DFT results

mBEEF gives tin sesquisulfide (space group P-3m1, trigonal) (lattice fixed to that of Sn2Se3) a density of states within about 0.2 eV of the Fermi energy of 0.290 states/eV per atom.

WC predicts that Ti4PdAg (space group Cmmm, orthorhombic) has a density of states within about 0.2 eV of the Fermi energy of 0.596 states/eV per atom.

LDA gives Y3AsS2 (space group P-3m1, trigonal) (lattice fixed to that of Sc3AsS2) a density of states within about 0.2 eV of the Fermi energy of 0.306 states/eV per atom.

HSE06 predicts that Ta3Mo (space group Fm-3m, cubic) has a density of states within about 0.2 eV of the Fermi energy of 0.890 states/eV per atom and a Fermi-surface average of vF of 7.107 10⁵ m/s.

SCAN+rVV10 gives Ba2SrRuSe6 (space group R-3, rhombohedral) a density of states within about 0.2 eV of the Fermi energy of 0.517 states/eV per atom, a spin polarization near EF of -13.94 % and a largest atomic spin magnetic moment of 1.578 Bohr magnetons.

HSE03 gives yttrium monocarbide (space group Cmcm, orthorhombic) a density of states within about 0.2 eV of the Fermi energy of 0.359 states/eV per atom and a Fermi-surface average of vF of 5.573 10⁵ m/s.

HSE06 predicts that Ta3W2Ti (space group P4/mmm, tetragonal) has a density of states within about 0.2 eV of the Fermi energy of 0.855 states/eV per atom.

r2SCAN+rVV10 gives TaZrN2 (space group Pmc21, orthorhombic) a density of states within about 0.2 eV of the Fermi energy of 0.293 states/eV per atom.

r2SCAN+D4 gives P4Te3 (space group R-3m, rhombohedral) (external pressure of 1.5 GPa) a density of states within about 0.2 eV of the Fermi energy of 0.165 states/eV per atom.

LDA+SOC gives Sc2HfN3 (space group P-3m1, trigonal) a density of states within about 0.2 eV of the Fermi energy of 0.182 states/eV per atom.

SOGGA predicts that Sb3GaS4Te2 (space group Cm, monoclinic) (lattice fixed to that of In3GaS4Te2) has a density of states within about 0.2 eV of the Fermi energy of 0.160 states/eV per atom.

r2SCAN gives Nb3CoAl3Ga2 (space group P-62m, hexagonal) a density of states within about 0.2 eV of the Fermi energy of 0.510 states/eV per atom, a spin polarization near EF of -16.26 % and a largest atomic spin magnetic moment of 0.956 Bohr magnetons.